Calculated properties

Formula & Symmetry & System & Method & Remark & Net spin on all the C atoms [electrons] & Net spin on all the Mg atoms [electrons] & Net spin on all the Si atoms [electrons] & Net spin on all the Ti atoms [electrons] \\
\hline
4H-SiC & #186 & Mg–Ti defect pair (Mg$_{\mathrm{Si}}$–Ti$_{\mathrm{Si}}$), 4H polytype, charge 0, spin 1, on the quasi-cubic site of Si and the quasi-cubic site of Si, about C1 symmetry & r2SCAN on HSE06 geometries & the ground state is unsure & 1.82 & 0.09 & 0.05 & 0.04 \\